Computed values

- tetragonal YSc2Rh3 (P4/mmm), Au on the Rh site (13-fold site), on 1 of 12 sublattice sites: vdW-DF3-opt2 N(E) within ~0.4 eV of EF 0.513 states/eV per atom
- Ni2Si (Fm-3m), (111) surface, 6.1 Å film: PBEsol N(E) within ~0.2 eV of EF 0.315 states/eV per atom
- orthorhombic HfGeSi2O8 (Immm), neutral Si monovacancy, 48-atom simulation cell, with respect to the elemental phases: HSE06 (remark: doubtful: it includes the strain energy of another functional's geometry) energy of formation 14.94 eV
- trigonal Co3Pd5Ni2 (P3m1), Rh on the Co site (site 2 of 3), 11.1% Rh substitution: PBEsol N(E) within ~0.4 eV of EF 1.255 states/eV per atom, degree of spin polarisation around EF -54.92 %, net μ_spin per cell 24.9 Bohr magnetons, largest local magnetic moment (spin contribution) 2.014 Bohr magnetons
- KZnP (P63/mmc), Sn substituting for P, 1 in 8: WC (remark: doubtful: the moment doesn't fit the electron count, so bands are partly filled on this k-mesh) net μ_spin per cell 0.546 Bohr magnetons, largest local magnetic moment (spin contribution) 0.085 Bohr magnetons
- NiAs-type magnesium selenide, neutral native Se interstitial, 36-atom supercell, Se-rich conditions: PBEsol energy of formation 2.26 eV
- B-niobia (C2/c), Ga on the Nb site, on 1 of 8 sublattice sites: r2SCAN+rVV10 net μ_spin per cell 2 Bohr magnetons, largest local magnetic moment (spin contribution) 0.794 Bohr magnetons
- Pt4PdNi5 (P4/mmm), (101) surface, 10.6 Å film: vdW-DF2 net magnetization 0.50 μB per atom
- Hf3NiO (Cmcm): PBEsol N(E) within ~0.4 eV of EF 0.636 states/eV per atom
- (010) monoclinic V2CuGa surface (P2_1/m), 6.2 Å slab: HISS (remark: doubtful: it includes the strain energy of another functional's geometry) surface formation energy 2.11 J m⁻²
- tetragonal LaIr2Ge (I4_1/amd), neutral La-on-Ir antisite defect (site 2 of 3), 32-atom host supercell: r²SCAN N(E) within ~0.4 eV of EF 0.395 states/eV per atom
- MgIrRhAl (F-43m), (110) surface, 6.4 Å film: HSE06 vacuum work function 4.46 eV
- monoclinic Ta2SnSe4 (Cm), neutral Se monovacancy (3-fold site), 35-atom host supercell: r²SCAN mean outward displacement of first-shell atoms from the defect site -0.078 Å, maximum host-atom displacement 2.681 Å
- wurtzite-derived Mg2SbN3 (Cmc21), (110) surface, 5.1 Å film: PET-OMat-S (machine-learned potential) surface formation energy 1.51 J m⁻²
- (10-10) hexagonal Ni2Cu3Al3 surface (P-62m), 11.2 Å slab: HSE06 vacuum work function 4.54 eV
- ZrIrNiAl (F-43m), Tl substituting for Al, 1 in 8: PBEsol N(E) within ~0.4 eV of EF 0.667 states/eV per atom